Hf$_2$N$_2$S(0001) with a ThSe(100) overlayer; r2SCAN+rVV10 (remark: this method failed a lab check: work of separation); separation work 1.40 J m-2
Fe(110) deposited on LaScO$_3$(010) (orthorhombic perovskite type); r2SCAN+rVV10; separation between the metal and substrate slabs 1.67 Å
YRh$_2$/InGaP$_2$(001) contact; r²SCAN; γ$_{int}$ -0.55 J m-2
YIn$_3$/BeTe(001) contact; r²SCAN; γ$_{int}$ -0.02 J m-2
Pt(100)/cubic BN(110) stack; r2SCAN+rVV10 with HSE06 band edges (remark: this method failed a lab check: a barrier's change between two metals on one substrate); Schottky barrier Φ$_n$ 3.28 eV; Schottky barrier Φ$_p$ 2.51 eV
Ag(111) on Na2O(111) (antifluorite structure); r2SCAN+rVV10 with HSE06 band edges; Schottky barrier Φ$_n$ 2.49 eV
rhombohedral CuAlO$_2$(01-12) with a Ni$_3$Si(110) overlayer; r2SCAN+rVV10 (remark: this method failed a lab check: work of separation); separation work 1.62 J m-2
TiO$_2$(100) [P4$_2$/mnm] with a TaSi$_2$(10-11) overlayer; r2SCAN+rVV10; minimum interfacial distance 1.69 Å; dipole-induced potential shift at the interface -0.91 eV
PdS2 on WS2; r2SCAN+rVV10; E$_b$ 16.58 meV/Å^2; separation between the two sheets 3.243 Å; interface dipole (ID) -0.026 eV
PtBi/4H-SiC(0001) contact; r2SCAN with HSE06 band edges (remark: this method failed its lab check); Schottky barrier Φ$_n$ 1.68 eV; Schottky barrier Φ$_p$ 1.46 eV
Mo$_3$B$_2$(100)/BaNiF$_6$(11-20) stack; r2SCAN+rVV10 with HSE06 band edges (remark: this method failed a lab check: a barrier's change between two metals on one substrate); Schottky barrier Φ$_n$ 0.48 eV; Schottky barrier Φ$_p$ 3.50 eV
TaAl$_3$/N-terminated diamond(100) contact; r²SCAN; γ$_{int}$ 2.10 J m-2
cubic CdSe(110)/BaSnO$_3$(100) interface; r2SCAN+rVV10 with HSE06 band edges; valence band offset E$_v$(CdSe) − E$_v$(BaSnO$_3$) 2.00 eV; conduction band offset E$_c$(CdSe) − E$_c$(BaSnO$_3$) 0.81 eV
graphite/1L SnS$_2$ contact; r2SCAN+rVV10 with HSE06 band edges (remark: this method failed a lab check: a barrier's change between two contacts, against spectra); Schottky barrier Φ$_n$ 0.259 eV; Schottky barrier Φ$_p$ 2.205 eV
P4/nmm CuMnAs(001) on Pm-3m TaIr3(100); r2SCAN+rVV10; separation work 5.49 J m-2; minimum interfacial distance 2.69 Å; Φ(CuMnAs) − Φ(TaIr$_3$) -0.75 eV
ScSi on AlAs(110); r²SCAN; γ$_{int}$ -0.03 J m-2